With GGA-PBEsol, we obtain for MgNi2O3 [P-3m1] (-3% biaxial strain in the (0001) plane) (remark: doubtful: the gap is so narrow that the bands may be inverted) an electron effective mass m* of 1.01 m₀.